Simulation summary

| Formula | System | Method | Remark | Mean initial-state ΔEB(Hf 4f) relative to the mean EB at 3–5.5 Å from the metal in amorphous HfO2 [eV] | Minimum initial-state ΔEB(Hf 4f) relative to the mean EB at 3–5.5 Å from the metal in amorphous HfO2 [eV] | Hf 4f ΔBE (initial state, max) vs. the a-HfO2 average at 3–5.5 Å from the metal [eV] |
|---|---|---|---|---|---|---|
| metal-insulator-metal stack (amorphous HfO2, TiN(111) electrodes, O excess of 5.2 atoms/nm²) | model's 21 Hf atoms bonded to six O in the amorphous HfO2 in a stack | PBEsol on r2SCAN geometries | atoms' shifts narrowly missed their lab check; one small model of the interface; the stack has a lower, rebuilt form; the shift's zero is unsure by a few tenths of an eV; the frozen core made Hf's shifts 21% too large in test molecules | 0.03 | -0.75 | 0.45 |